Calculated properties

1. PdY₂RaO₅ (space group P4/mbm): r2SCAN shifted to the HSE06 gap refractive index extrapolated to infinite wavelength 2.15, high-frequency dielectric constant 4.61, refractive index at 589 nm 2.20, optical birefringence (λ → ∞) 0.090, refractive-index anisotropy at 589 nm 0.111, V-number 29
2. ScZnCaNaSi₄O₁₂ (space group C2): r2SCAN shifted to the HSE06 gap refractive index extrapolated to infinite wavelength 1.69, high-frequency dielectric constant 2.86, refractive index at 589 nm 1.71, optical birefringence (λ → ∞) 0.029, refractive-index anisotropy at 589 nm 0.030, V-number 65
3. ZrRb₂Br₄Cl₂ (space group I4/mmm): r2SCAN+rVV10 shifted to the HSE06 gap refractive index extrapolated to infinite wavelength 1.87, high-frequency dielectric constant 3.49, refractive index at 589 nm 1.93, optical birefringence (λ → ∞) 0.045, refractive-index anisotropy at 589 nm 0.058, V-number 19
4. Te2BrCl (space group C2/m): r2SCAN+rVV10 shifted to the HSE06 gap refractive index extrapolated to infinite wavelength 3.20, high-frequency dielectric constant 10.3, refractive index at 589 nm 4.22, optical birefringence (λ → ∞) 0.646, refractive-index anisotropy at 589 nm 1.485, direct absorption onset at α = 1 μm⁻¹ 1.94 eV
5. VO₅P (space group P2₁/c): r2SCAN shifted to the HSE06 gap refractive index extrapolated to infinite wavelength 2.05, high-frequency dielectric constant 4.21, refractive index at 589 nm 2.15, optical birefringence (λ → ∞) 0.073, refractive-index anisotropy at 589 nm 0.066, V-number 14
6. BiSb₃Te₆ (space group R3m): r2SCAN shifted to the HSE06 gap+SOC refractive index extrapolated to infinite wavelength 6.81, high-frequency dielectric constant 46.4, refractive index at 589 nm 4.87, optical birefringence (λ → ∞) 1.278, refractive-index anisotropy at 589 nm 1.638, direct absorption onset at α = 1 μm⁻¹ 0.30 eV
7. C18H26CuN4O4 (space group P-1): r2SCAN+rVV10 shifted to the HSE06 gap refractive index extrapolated to infinite wavelength 1.69, high-frequency dielectric constant 2.86, refractive index at 589 nm 1.72, optical birefringence (λ → ∞) 0.251, refractive-index anisotropy at 589 nm 0.284, V-number 30
8. LuNiO3 (space group P21/c): r2SCAN+U shifted to the HSE06 gap refractive index extrapolated to infinite wavelength 3.21, high-frequency dielectric constant 10.3, refractive index at 589 nm 2.56, optical birefringence (λ → ∞) 0.164, refractive-index anisotropy at 589 nm 0.282, direct absorption onset at α = 1 μm⁻¹ 1.41 eV